DFT results

formula	space group	functional	remark	formation energy [eV/atom]
Ni5AlSeS	Cmcm	mBEEF	doubtful: it includes the strain energy of another functional's geometry	-0.5